DFT results

1. In2GaAl2Sb5 in Imm2: DFT-r2SCAN (remark: without LO-TO splitting) top zone-centre optical mode 311 cm^-1